According to r2SCAN meta-GGA, rhombohedral intermetallic Ir2AgCu3Al2 (R3m, #160) has a DOS near E_F (about ±0.2 eV) of 0.401 states/eV per atom.

According to GGA-PBEsol, AuIn4P2 (C2/m) (on the lattice of AuSn4P2) has a DOS near E_F (about ±0.2 eV) of 0.399 states/eV per atom.

According to DFT-LDA, monoclinic intermetallic VNi2Pb (P21/m, #11) has a DOS near E_F (about ±0.2 eV) of 1.030 states/eV per atom.

At the GGA-PBEsol level, tetragonal intermetallic Mg2HfPb (P4/mmm, #123) (under +2.25% shear between [100] and [001]) shows a DOS near E_F (about ±0.2 eV) of 0.456 states/eV per atom, a mean Fermi velocity ⟨v_F⟩ of 5.946 10⁵ m/s, a strain energy of 1.723 meV/atom and a τ_shear of 1.119 GPa.

According to r2SCAN meta-GGA, Pt4AuCu5 (P4/mmm) has a DOS near E_F (about ±0.2 eV) of 0.612 states/eV per atom.

According to GGA-PBEsol, PtCu (C2) has a DOS near E_F (about ±0.2 eV) of 0.691 states/eV per atom.

At the LDA+SOC level, hexagonal LuPo (lutetium polonide) (P63/mmc, #194) shows a DOS near E_F (about ±0.2 eV) of 0.731 states/eV per atom.

At the SOGGA level, rhombohedral InGa4As3Sb2 (R3m, #160) shows a DOS near E_F (about ±0.2 eV) of 0.030 states/eV per atom.

At the SCAN level, monoclinic platinum silver nickel silicide (Pt2AgNiSi4) (Pm, #6) ((001)-plane biaxial strain: +3%, cell clamped out of plane) shows a DOS near E_F (about ±0.2 eV) of 0.327 states/eV per atom.

According to GGA-PBEsol, cubic lithium cadmium germanide (Li2CdGe) (Fm-3m, #225) has a DOS near E_F (about ±0.2 eV) of 0.327 states/eV per atom, a mean Fermi velocity ⟨v_F⟩ of 8.798 10⁵ m/s, a G_Hill of 20.64 GPa, a Young's modulus (Voigt–Reuss–Hill average) of 53.74 GPa, an elastic stiffness constant C11 of 52.13 GPa and an elastic stiffness constant C12 of 41.80 GPa.

At the revTPSS level, cubic intermetallic NiRu (Pm-3m, #221) shows a DOS near E_F (about ±0.2 eV) of 1.137 states/eV per atom and a mean Fermi velocity ⟨v_F⟩ of 4.309 10⁵ m/s.

At the PBEsol+SOC level, Sn4C2TeSe (P-6m2) shows a DOS near E_F (about ±0.2 eV) of 0.401 states/eV per atom.

At the OFR2 level, monoclinic AlAsS2 (P2/c, #13) shows a DOS near E_F (about ±0.2 eV) of 0.166 states/eV per atom.

According to LAK, tetragonal cesium thallium gallium chloride (Cs2TlGaCl6) (P4/mmm, #123) has a DOS near E_F (about ±0.2 eV) of 0.153 states/eV per atom.

According to vdW-DF-C09, monoclinic Pt3SSe5 (Cm, #8) has a DOS near E_F (about ±0.2 eV) of 0.104 states/eV per atom.

At the GGA-PBEsol level, orthorhombic intermetallic Ba3Sr5Mg (Imm2, #44) (+1.5% biaxial strain parallel to (010)) shows a DOS near E_F (about ±0.2 eV) of 1.090 states/eV per atom, a strain energy of 1.139 meV/atom and an average of the two in-plane principal stresses (tension taken as positive) of 0.256 GPa.